Simulation summary

α-quartz SiO2 (P3221), Fe interstitial (Fe(i)), net spin 4 μB at charge 0 and 3 μB at charge -1; HISS (remark: one vibration describes it poorly; such values missed their lab check); HR factor, q = 0, starting at the q = -1 geometry 44; effective mode energy in charge state 0, one-dimensional 0/-1 configuration coordinate 26 meV; HR factor, q = -1, starting at the q = 0 geometry 32; effective mode energy in charge state -1, one-dimensional 0/-1 configuration coordinate 28 meV; emission FWHM at 0 K for hole capture in charge state -1 0.51 eV
monoclinic HfO2 (P21/c), substitutional Os impurity at the Hf site (Os(Hf)), net spin 0 μB at charge -2 and 1 μB at charge -3; DD-r2SCAN (remark: a lower electronic state was found; one charge is never the lowest (negative U); one vibration describes it poorly; such values missed their lab check); HR factor, q = -2, starting at the q = -3 geometry 99; effective mode energy in charge state -2, one-dimensional -2/-3 configuration coordinate 21 meV; effective mode energy in charge state -3, one-dimensional -2/-3 configuration coordinate 21 meV